First-principles data

formula & symmetry & system & theory & remark & E − E(Pmmm ordering) [meV atom⁻¹] \\
\hline
orthorhombic PbCdSn$_2$TeSe$_3$ & Fmmm & - & HSE06 & doubtful: it includes the strain energy of another functional's geometry & 3.606 \\
tetragonal intermetallic VZnHgGa & I4/mmm & - & vdW-DF-cx & doubtful: it includes the strain energy of another functional's geometry & 2.576 \\
orthorhombic Cs$_4$AuH$_3$ (cesium gold hydride) & Pmm2 & - & PET-OMat-S (machine-learned potential) & - & -0.001 \\
monoclinic HfZr$_2$TiN$_4$ (hafnium zirconium titanium nitride) & C2 & - & mBEEF & doubtful: it includes the strain energy of another functional's geometry & -8.115 \\
tetragonal intermetallic MgHfZnCd & I4/mmm & - & SG4 & doubtful: it includes the strain energy of another functional's geometry & -21.09 \\
orthorhombic intermetallic Ta$_5$Nb$_5$Mn$_2$ & Pmm2 & Pmm2 ordering, 41% unlike pairs & optB88-vdW & doubtful: it includes the strain energy of another functional's geometry & -2.917 \\